First-principles data

When GeSi4C5 (P3m1) (+1% biaxial strain in the (0001) plane, other dimensions held) is calculated with GFN1-xTB (tight binding), the electron effective mass m* is 0.54 m_e.